Simulation summary

Formula; Symmetry; Method; Colour CIELAB (L*); Colour CIELAB (a*); Colour CIELAB (b*); Colour CIELAB (C*)
TaCuS2; P63/mmc; r2SCAN meta-GGA; 70; -4; 17; 17
Mn3MoV2; P4/mmm; r2SCAN meta-GGA; 75; 1; 0.00; 1
LaGaGe2; P4/mmm; r2SCAN meta-GGA; 88; 1; 5; 5
Gd3RhAl3Ge2; P-62m; r2SCAN meta-GGA; 75; 1; 0.00; 1
NbHfSi; Pnma; r2SCAN meta-GGA; 77; -1; 3; 3
V6CP2; C2/m; r2SCAN meta-GGA; 80; 0.00; 2; 2
Cu2ZnInS4; I-42m; r2SCAN meta-GGA; 43; -1; -14; 14
CoSbS2; R-3m; r2SCAN meta-GGA; 77; 0.00; -6; 6